First-principles data

Compound; Symmetry; Case; Theory; Remark; Result
LiLaGe2; Pnma, no. 62; -; DFT (PBEsol); -; electronic DOS in a window of about ±0.4 eV centered on the Fermi energy 0.293 states/eV per atom
InGa2Al3Sb6; Pm, no. 6; neutral Ga vacancy (V(Ga)) (site 1 of 2), 48-atom cell, μi = μi(pure element); TPSS; doubtful: it includes the strain energy of another functional's geometry; energy of formation 1.92 eV
Pt3In; C2/m, no. 12; Pb atom occupying an In lattice site (Pb(In)), substitution level 1/8; r2SCAN+rVV10+SOC; doubtful: it includes the strain energy of another functional's geometry; substitutional energy 1.60 eV
AgCuSn; F-43m, no. 216; In atom occupying an Ag lattice site (In(Ag)), substitution level 1/8; r2SCAN meta-GGA; -; "cell parameter a 6.149 Å; average bond length at the dopant site (4 nearest neighbors) 2.655 Å; change in cell volume per atom 1.171 %"
Ta2Ti4SnPb; C2, no. 5; -; SevenNet-0 (machine-learned potential); -; K0 124 GPa
TiNb15; Pm-3m, no. 221; neutral Nb vacancy (V(Nb)) (site 1 of 4), 32-atom supercell; DFT (PBEsol); -; electronic DOS in a window of about ±0.4 eV centered on the Fermi energy 1.304 states/eV per atom
(1 1 0) Pt5Ag surface; P4/mmm, no. 123; d_slab = 3.9 Å; EAM (force field); -; surface energy 2.14 J/m2
(0 0 1) AgAl surface; P21/m, no. 11; d_slab = 19.9 Å; DFT (PBEsol); -; electronic DOS in a window of about ±0.2 eV centered on the Fermi energy 0.261 states/eV per atom
YZrCoNiAl; Pmm2, no. 25; -; MACE-MPA-0 (machine-learned potential); -; average volume per atom 17.4 Å3/atom
ordered TaPtAl0.5In0.5; P-4m2, no. 115; -; HSE06 hybrid DFT; -; Debye temperature from elastic constants 319.9 K
CaAuZn2; -; film with its surfaces parallel to the (010) planes, ≈10-Å-thick layer with the outermost Ca substituted by Sr, indices in the ordered crystal's lattice basis; r2SCAN meta-GGA; -; work function φ 2.35 eV
Cs2CeI6; P-3m1; -; DFT (PBEsol); -; formation energy from the elements -1.58 eV/atom
CoGa2Al6; Immm; -; r2SCAN meta-GGA; -; average volume per atom 17.0 Å3/atom
NiZnGa; P42/mmc; neutral Ni vacancy, 24-atom cell, from the pure elements; DFT (PBEsol); -; energy of formation 1.49 eV
ordered Mg0.25Zn0.75O; C2/m, no. 12; Ni atom occupying a Zn lattice site (Ni(Zn)) (site 2 of 2), doped with 8.33% nickel; DFT (PBEsol); -; "net μ_spin per cell 2.03 μ_B; highest spin magnetic moment among all atomic sites 1.548 μ_B"
ZrCoGe; Pnma; -; DFT (PBEsol); -; average volume per atom 15.0 Å3/atom
CaIr2Sn2; P4/nmm, no. 129; neutral antisite Ir on the Sn sublattice (Ir(Sn)) (4-fold site), 30-atom supercell; optB86b-vdW; -; electronic DOS in a window of about ±0.4 eV centered on the Fermi energy 0.528 states/eV per atom
(1 1 0) Ta2MoMn surface; P4/mmm, no. 123; d_slab = 4.4 Å; r2SCAN meta-GGA; -; "mean nearest-neighbour distance 2.617 Å; vertical distance between the film's topmost and bottommost nuclei 2.209 Å; minimum interatomic distance 2.606 Å"
InAsS3; -; two-dimensional (2D) nanosheet; mBEEF; -; CBM depth below vacuum 4.91 eV
distrontium stannate; Cmce, no. 64; Ti atom occupying a Sr lattice site (Ti(Sr)), substitution level 1/8; DFT (PBEsol); doubtful: two programs disagree under PBEsol; substitutional energy 0.98 eV
La2Os4Ga3CuC2; I4mm, no. 107; -; r2SCAN meta-GGA; -; formation energy from the elements -0.32 eV/atom
(11-20) NaBC surface; P63/mmc, no. 194; d_slab = 8.4 Å; HSE06 hybrid DFT; -; E_vac − E_VBM 3.27 eV
Au2LiPO4; I-4, no. 82; -; DFT-LDA; doubtful: it includes the strain energy of another functional's geometry; formation energy from the elements -1.33 eV/atom
Ti4N; Pm-3m, no. 221; F atom occupying a N lattice site (F(N)), doped with 25% fluorine; vdW-DF2; -; electronic DOS in a window of about ±0.4 eV centered on the Fermi energy 0.975 states/eV per atom